First-principles data

2H-ZnSe by DFT-PBE → hole mass (harmonic mean over directions) 0.265 m_e [measured: ZnSe (zincblende, F-43m): hole mass 0.6 m_e]
ferroelectric LiNbO3 [R3c] by GLLB-SC (remark: doubtful) → hole mass (harmonic mean over directions) 2.278 m_e
ordered WS0.75Se1.25 [Cm], -1.5% biaxial strain in the (100) plane by GFN1-xTB (tight binding) (remark: doubtful) → hole mass (harmonic mean over directions) 0.823 m_e
BiNi2Y2Sb [R3m] by DFT-PBEsol (remark: doubtful: the gap is so narrow that the bands may be inverted) → hole mass (harmonic mean over directions) 0.230 m_e
ordered W0.75Mo0.25S2 [Imm2], +2% biaxial strain in the (010) plane by DFT-r2SCAN → hole mass (harmonic mean over directions) 0.569 m_e
AlLa5O9 [R3] by rSCAN → hole mass (harmonic mean over directions) 4.870 m_e
cubic Pb2MgTeO6 by DFT-r2SCAN (remark: doubtful) → hole mass (harmonic mean over directions) 0.969 m_e
cubic ZrSrO3 [Pm-3m] by LAK (remark: doubtful) → hole mass (harmonic mean over directions) 1.309 m_e
InSc2Y2N5 [Cm] by LAK → hole mass (harmonic mean over directions) 0.503 m_e
TaScBa2O6 [Amm2] by DFT-PBE (remark: doubtful) → hole mass (harmonic mean over directions) 1.742 m_e
Sn2CaSrO6 [Fm-3m] by DFT-PBEsol (remark: doubtful) → hole mass (harmonic mean over directions) 0.983 m_e
Mg3CdS3Te [P3m1], +2% biaxial strain in the (0001) plane, other dimensions held by GLLB-SC → hole mass (harmonic mean over directions) 0.549 m_e